a-Si<sub>3</sub>N<sub>4</sub> slab terminated by NH<sub>2</sub> (4.3 nm⁻²) and NH (4.3 nm⁻²), reaction SiMe2Cl2 → SiC2H6Cl* + Cl* (SiMe2Cl2 = dichlorodimethylsilane), cell footprint 1.16 nm² by r2SCAN+rVV10 (remark: its edge-sharing tetrahedra may be unusually reactive; one patch of a glass that a learned potential made; the slab has a lower form) → length of the new Si-N bond in the product 1.81 Å